Calculated properties

| compound | theory | remark | result |
|---|---|---|---|
| GaSb0.5625P0.4375/Ga0.9375Al0.0625P heterojunction (substrate: GaAs0.875P0.125(001)) | HSE06 + spin-orbit coupling | - | CBO (Ga0.9375Al0.0625P relative to GaSb0.5625P0.4375) -0.223 eV; VBO (GaSb0.5625P0.4375 relative to Ga0.9375Al0.0625P) 0.900 eV; theoretical Eg(GaP0.4375Sb0.5625) 1.01 eV; theoretical Eg(Al0.0625Ga0.9375P) 1.69 eV |
| Ga0.375Al0.625P/AlP0.6875As0.3125 heterojunction (substrate: GaAs0.1875P0.8125(001)) | HSE06 + spin-orbit coupling | - | CBO (AlP0.6875As0.3125 relative to Ga0.375Al0.625P) -0.168 eV; VBO (Ga0.375Al0.625P relative to AlP0.6875As0.3125) -0.0173 eV; theoretical Eg(Al0.625Ga0.375P) 2.20 eV; theoretical Eg(AlAs0.3125P0.6875) 2.01 eV |
| Al0.3125Ga0.6875As0.6875Sb0.3125/Ga0.25In0.75As heterojunction (substrate: InP(001)) | HSE06 + spin-orbit coupling | - | CBO (Ga0.25In0.75As relative to Al0.3125Ga0.6875As0.6875Sb0.3125) -0.738 eV; VBO (Al0.3125Ga0.6875As0.6875Sb0.3125 relative to Ga0.25In0.75As) 0.125 eV; theoretical Eg(Al0.3125Ga0.6875As0.6875Sb0.3125) 1.06 eV; theoretical Eg(In0.75Ga0.25As) 0.448 eV |
| MgS/Hg0.0625Zn0.9375Se on GaAs(001) | HSE06 + spin-orbit coupling | - | CBO (Hg0.0625Zn0.9375Se relative to MgS) -0.751 eV; VBO (MgS relative to Hg0.0625Zn0.9375Se) -1.71 eV; theoretical Eg(MgS) 4.53 eV; theoretical Eg(Hg0.0625Zn0.9375Se) 2.07 eV |
| YLuO3/LaScO3 heterojunction (substrate: KNbO3(001)) | a dielectric-dependent hybrid + spin-orbit coupling | this method failed a lab check: barrier for electrons | CBO (LaScO3 relative to YLuO3) -0.472 eV |
| InAs/Zn0.5Cd0.5S0.125Se0.4375Te0.4375 heterojunction (substrate: InAs(110)) | HSE06 + spin-orbit coupling | this method failed a lab check: barrier for electrons | CBO (Zn0.5Cd0.5S0.125Se0.4375Te0.4375 relative to InAs) 0.639 eV |
| In0.5Ga0.5P/In0.125Al0.4375Ga0.4375P on GaAs(001) | HSE06 + spin-orbit coupling | - | CBO (In0.125Al0.4375Ga0.4375P relative to In0.5Ga0.5P) -0.157 eV; VBO (In0.5Ga0.5P relative to In0.125Al0.4375Ga0.4375P) 0.106 eV; theoretical Eg(In0.5Ga0.5P) 1.94 eV; theoretical Eg(In0.125Al0.4375Ga0.4375P) 1.89 eV |
| Zn0.1875Cd0.125Mg0.6875S/Zn0.1875Mg0.8125S0.5625Se0.4375 heterojunction (substrate: MgS0.875Se0.125(001)) | HSE06 + spin-orbit coupling | - | CBO (Zn0.1875Mg0.8125S0.5625Se0.4375 relative to Zn0.1875Cd0.125Mg0.6875S) 0.131 eV; VBO (Zn0.1875Cd0.125Mg0.6875S relative to Zn0.1875Mg0.8125S0.5625Se0.4375) -0.279 eV; theoretical Eg(Zn0.1875Cd0.125Mg0.6875S) 3.76 eV; theoretical Eg(Zn0.1875Mg0.8125S0.5625Se0.4375) 3.62 eV |